Calculated properties

theta-TaN [No. 187], W_Ta | RPBE (remark: not checked against measurements) | lowest principal value of the elastic dipole (positive if it expands the crystal) -3.6 eV | middle principal value of the elastic dipole (positive if it expands the crystal) -3.2 eV | highest principal value of the elastic dipole (positive if it expands the crystal) -3.2 eV
freestanding ZrO2 thin film with (111) surfaces and 5 cation layers derived from the cubic P-43m structure, each surface carrying 2 added H2O per 45 Å² | r²SCAN+rVV10 (remark: not checked against measurements; the film left that phase as it relaxed, and what it became depends on the search; sensitive to the arrangement of H) | mean bond length of OH bound to 3 cations (at the face with the higher vacuum level) 2.34 Å | mean Bader charge of OH bound to 3 cations (at the face with the higher vacuum level) -0.70 e
(0001) surface of AlN with three quarters of the outermost aluminum atoms bonded to OH and the remainder to H2O, band of the Al-O stretch of OH2 bonded to Al (mixed with the motion of the slab's own bonds; 2 modes per cell), computational cell 1.0 nm² in area | DFT-PBEsol (remark: the slab has an unscreened polarization field) | harmonic wavenumber (intensity-weighted mean) 609 cm-1
cyclo[C(C(CH2)(CH3))CHCHC(CH3)CHCH](ads) on Ru(0001) | rev-vdW-DF2 | shortest bond from adsorbate C to surface Ru 2.13 Å | longest C-C bond length within the adsorbate 1.51 Å
cleavage of the Si–O bond in SiF3-OSi(CH3)3 (a model cluster for a silylated oxide or low-k dielectric) by aqueous HF2⁻, 3 additional explicit H₂O, etchant at 1 mol L⁻¹, associative reaction path | PBE0-D3(BJ)/SMD//B3LYP-D4 (remark: this method missed its lab check; the change with temperature is unreliable; rough, as its top isn't a saddle) | log10 of the Eyring rate per bond in s⁻¹ (80 °C, 1 mol/L of etchant) 6.3
the reaction cyclo[C(CH3)N(CH3)SiHN(CH3)]* → cyclo[C(CH3)N(CH3)SiN(CH3)]* + H* on Ir(111) | harmonic transition-state theory on rev-vdW-DF2 (remark: this method missed its lab check on barriers) | log10 of the forward rate constant in s⁻¹ (200 °C) 2.3 | log10 of the forward rate constant in s⁻¹ (300 °C) 4.2 | log10 of the forward rate constant in s⁻¹ (400 °C) 5.6 | log10 of the backward rate constant in s⁻¹ (300 °C, per site at unit coverages) 5.3
gaseous RuCl(CO)4⁻, anion of: tetracarbonylchlororuthenium | ωB97M-V//ωB97X-D3(BJ) | ground-state spin multiplicity 1
α-Al2O3, O-vacancy-assisted migration of O-site N, path: the lowest for long-range travel, charge +1 | DFT-PBEsol (remark: not checked against measurements) | migration barrier 2.56 eV
gas-phase dissociative electron attachment e⁻ + Ge(OH)(dmap) → Ge(dmap) + OH⁻, dmap: 1-dimethylamino-2-propoxo | ωB97M-V//ωB97X-D3(BJ) (remark: not checked against measurements) | thermochemical threshold energy at 0 K 2.72 eV
Hf0.5Zr0.5O2:Zn (Pca2₁, 6.25% cation-site substitution, 3.12% of O sites vacant for charge balance), zero pressure, single Hf15Zr15Zn2O62 SQS realization, uniform (no nucleation or domain walls) switching through the tetragonal phase | HSE06 on r²SCAN+rVV10 geometries | calculated band gap (at the transition state) 5.4 eV
the reaction AlBrI2* → AlBrI* + I* on Al-terminated γ-TiAl(110) | r²SCAN+rVV10//rev-vdW-DF2 (remark: this method puts whole depositions too far uphill; the slab's lower magnetic state isn't used) | reaction energy (each species adsorbed separately) -0.03 eV
amorphous GaZnO_x (Ga/Zn = 5/1), undefected host, quenched structure no. 1 | LAK ΔSCF on r²SCAN geometries (remark: such values missed their lab check; a learned potential made the glass) | change in the mean binding-energy difference O 1s less Ga 2p (relative to crystalline β-Ga2O3) -0.11 eV | change in the mean binding-energy difference O 1s less Zn 2p (relative to crystalline ZnO) 0.02 eV
gaseous bis(hexafluoroacetylacetonato)palladium (Pd(hfac)2), C atom (bonded to 3 F and C; one of 4 alike), isolated, in vacuum | r²SCAN+rVV10 | bond length C-F 1.34 Å | bond length C-C 1.54 Å
polar orthorhombic (Pca21) ZrO2 with Gd on 6.25% of the cation sites and F on 3.12% of the anion sites, stress-free, one quasi-random Zr30Gd2O62F2 cell, single domain, axis 1 the long one and 3 along the polarization as counted from fluorite | DFT-r2SCAN (remark: not checked against measurements) | piezoelectric constant d33 -1.9 pm/V | piezoelectric constant d31 -3.9 pm/V | piezoelectric constant d32 -2.6 pm/V | piezoelectric constant d15 -3.7 pm/V | piezoelectric constant d24 9.4 pm/V | piezoelectric constant d33,f of a clamped film (along c) -3.82 pm/V
additional Cu atom in carbon-doped oxide (SiCOH) with one methyl per Si atom, defect charge 0, energetically preferred site of each cell, arithmetic mean over cells | DFT-r2SCAN (remark: not checked against measurements; the glass is a bond-switching model) | solution energy (against bulk Cu) 3.35 eV | solution energy (against a free Cu atom) -0.55 eV
amorphous InGaZnO4 cooled from the melt at 270 K/ps, In atom (bonded to 5 O and 1 H; to 6 O without the defect; 2.13 Å from the defect) at an O vacancy holding one H (charge +1; as H on metal; the missing O was bonded to 1 In, 1 Ga and 1 Zn; nearest metals Ga at 1.8 Å, Zn at 1.9 Å, In at 2.2 Å, Zn at 3.2 Å and Ga at 3.2 Å) | DFT-r2SCAN (remark: not checked against measurements; a learned potential made the glass; without the cell's charged background, about 0.2 eV higher per unit of positive charge; with the core hole its sign may differ) | initial-state In 1s binding-energy shift (relative to its element's mean in the defect-free film) 0.22 eV | initial-state In 1s binding-energy shift (relative to the same atom without the defect) 0.58 eV